Simulation summary

Cu (space group Fm-3m), solute Mg on the (111) surface, unreconstructed, with the A step (close-packed, with a square microfacet), on the vicinal (557) surface with terraces 12.4 Å wide, one Mg per 7.6 Å of step, with Mg in place of a top-layer Cu atom in the terrace's middle; PBEsol; z − z(unrelaxed terrace): 0.50 angstrom; shortest Mg-Cu interatomic distance: 2.61 angstrom